Simulation summary

Task: estimate the r2SCAN+SOC result for Sn substituting for Al in TiTa2AlC2 (space group P63/mmc) (1 in 8).
Answer: density of states within about 0.4 eV of the Fermi level 0.275 states/eV per atom

Task: estimate the AM05 result for D019 InTi3.
Answer: density of states within about 0.4 eV of the Fermi level 1.293 states/eV per atom